Computed values

According to r2SCAN meta-GGA, ZrO2 in Pbcn has an energy released on reaction with ice of 0.00 eV per molecule.